Calculated properties

With rev-vdW-DF2, we obtain for the band of the O-H stretch of OH bonded to Hf and Si (one mode per cell) at the reacting site after the step O-H* + Hf(OEt)4 → O-Hf(OEt)3* + EtOH on (101) surface of α-cristobalite SiO2 with 4.9 Q³ silanols/nm² (1.6 nm² cell) (remark: not checked against measurements; the product may have lower forms) an integrated IR absorption intensity per cell, polarised along the surface normal of 20 km/mol.